First-principles data

compound, system, theory, remark, result
amorphous In-Ga-Zn-O (In:Ga:Zn = 2:1:3), "In atom (bonded to 5 O; 3.08 Å from the defect) (the lower in coupling of 2 such) at an O vacancy holding one H (charge -1; as H on metal; the missing O was bonded to 1 In, 2 Ga and 1 Zn; nearest metals Ga at 1.3 Å, In at 1.7 Å, Zn at 2.7 Å, Ga at 3.1 Å and Zn at 3.3 Å)", r2SCAN meta-GGA, "such values missed their lab check, which had only other elements; a learned potential made the glass; metals trap two of the electrons, and in HSE06 such forms are almost never as stable as charge +1", quadrupole coupling C_Q of ¹¹⁵In -261 MHz; field-gradient asymmetry η 0.30
a shorted capacitor of polar (Pca21) Hf0.5Zr0.5O2 (001) between Al(110) electrodes, "8 cation planes thick, ordered alloy, fcc Al strained to fit the film, abrupt single-domain model, polarization counted from cubic fluorite", r2SCAN+rVV10, not checked against measurements; the electrode is strained by up to 6.9%; an electrode reconstructed, out-of-plane polarization in the film's middle as a share of the bulk's 106 %